Calculations on Zn2SnO4 (P4122) with 12.5% of the Zn sites occupied by W (3.1×10²¹ cm⁻³) (periodic array of neutral dopants, site beside 6 O, at the undoped r2SCAN lattice, site symmetry 2, no spin-orbit coupling) with HSE06 on r2SCAN geometries (remark: not checked against measurements) yield an energy shift of the bottom of the conduction band on doping, with the cores of the host atoms lined up of -0.314 eV, a band-unfolding weight of the CBM state of 50 % and a W-projected weight of the conduction-band edge of 22 %.